Task: estimate the r²SCAN on r²SCAN+rVV10 geometries result for a free-standing (111) film of 5 cation layers cut from cubic P-43m HfO2 (at -6% biaxial strain, bare, held to its symmetry) (remark: not checked against measurements; includes the effect of the field from its faces' net charge; keeps its phase only while its symmetry is held).
Answer: excess energy per surface area (mean of both faces, relative to the equally strained crystal) 0.783 J/m² and energy relative to the bulk monoclinic (P21/c) phase without strain 530.1 meV per cation